DFT results

crystal; symmetry; case; method; remark; κL along a [W/(m·K)]; b-direction phonon thermal conductivity kph [W/(m·K)]; κ_lat (c axis) [W/(m·K)]
GaTeS3; P21/c; at 300 K; r2SCAN+rVV10; -; 0.67; 0.93; 1.2
rhombohedral ordered BaSe₀.₇₅S₀.₂₅; R-3m; at 600 K; r2SCAN+rVV10; -; 2.6; 2.6; 2.6
YAlSe3; Cmc21; at 300 K; r2SCAN+rVV10; -; 7.0; 0.79; 3.8
tetragonal TiPd₄Al₅; P4/mmm; at 300 K; r2SCAN; "metallic, and in good metals electrons carry most of the heat; the lattice part leaves out scattering by electrons, so may be too high"; 4.6; 4.6; 2.5